crystal & space group & functional & electron effective mass averaged in the layer plane from r2SCAN [m₀] \\
\hline
Cd$_{2}$SBr$_{2}$ & No. 166 & derived from a calculation of effective masses (r2SCAN on HSE06+D3's structure, without spin-orbit coupling) & 0.32 \\
Sn$_{2}$P$_{2}$Se$_{6}$ & No. 148 & derived from a calculation of effective masses (r2SCAN on HSE06+D3's structure, without spin-orbit coupling) & 0.25 \\